rhombohedral NaAgF2(100) (No. 166), 13.6 Å thick | GGA-PBEsol | γ_surf 0.2 J/m2
Sr2Zn3O5 (Immm), (010) surface, 4.2 Å film | LDA (remark: doubtful: it includes the strain energy of another functional's geometry) | γ_surf 1.2 J/m2
tetragonal Y2CoAl4Ge2(101) (No. 139), 8.0 Å thick | N12 | γ_surf 1.7 J/m2
HfRhGe (P-62m), (10-10) surface, 11.3 Å film | r2SCAN+SOC (remark: doubtful: it includes the strain energy of another functional's geometry) | γ_surf 2.4 J/m2
tetragonal RhNiCu4(110) (No. 123), 3.6 Å thick | LDA | γ_surf 2.6 J/m2
monoclinic Ca2Pt2GaSn3(010) (No. 8), 4.4 Å thick | GGA-PBEsol | γ_surf 1.0 J/m2
Sc3Zr2N4 (R-3m), (10-11) surface, 8.3 Å film | SevenNet-l3i5 (machine-learned potential) | γ_surf 1.8 J/m2
monoclinic FeCo6Ga3(010) (No. 11), 8.0 Å thick | HSE (remark: doubtful: it includes the strain energy of another functional's geometry) | γ_surf 1.4 J/m2
trigonal FeCo8Ni3(10-10) (No. 162), 3.7 Å thick | MEAM (force field) | γ_surf 2.1 J/m2
orthorhombic In4AlP2Sb3(010) (No. 44), 6.6 Å thick | GGA-PBEsol | γ_surf 0.6 J/m2
tetragonal CaCo2P2(100) (No. 139), 3.8 Å thick | PET-OMat-S (machine-learned potential) | γ_surf 1.3 J/m2
tetragonal Zr2ZnIn(110) (No. 123), 4.3 Å thick | HSE (remark: doubtful: it includes the strain energy of another functional's geometry) | γ_surf 1.5 J/m2
orthorhombic FrCuO2(100) (No. 63), 11.0 Å thick | GGA-PBEsol | γ_surf 0.2 J/m2
trigonal SrCoAsO6(11-20) (No. 149), 4.9 Å thick | r²SCAN | γ_surf 0.6 J/m2
orthorhombic Nb5Bi(100) (No. 65), 6.9 Å thick | AM05 (remark: doubtful: it includes the strain energy of another functional's geometry) | γ_surf 2.0 J/m2
tetragonal MgGa2Al2(100) (No. 139), 8.2 Å thick | r²SCAN | γ_surf 0.8 J/m2
orthorhombic NiSbO2(001) (No. 20), 9.8 Å thick | PET-OMat-S (machine-learned potential) | γ_surf 0.7 J/m2
monoclinic KNaRu2O6(001) (No. 15), 3.4 Å thick | GGA-PBEsol (remark: not the ground state) | γ_surf 0.3 J/m2
Pt2Ni5 (C2/m), (100) surface, 4.0 Å film | MEAM (force field) | γ_surf 2.4 J/m2
RbScO2 (I-42d), (110) surface, 6.3 Å film | HISS (remark: doubtful: it includes the strain energy of another functional's geometry) | γ_surf 1.1 J/m2
cubic Rh3Ga(111) (No. 221), 10.9 Å thick | OFR2 (remark: doubtful: it includes the strain energy of another functional's geometry) | γ_surf 1.7 J/m2
hexagonal Zr6VGa2(10-10) (No. 189), 6.5 Å thick | optB88-vdW (remark: doubtful: it includes the strain energy of another functional's geometry) | γ_surf 1.8 J/m2
Hf4ZnGa (P4/mcc), (101) surface, 4.0 Å film | PET-OMat-S (machine-learned potential) | γ_surf 1.6 J/m2
CaAuGa (C2/m), (001) surface, 10.7 Å film | GGA-PBEsol | γ_surf 0.7 J/m2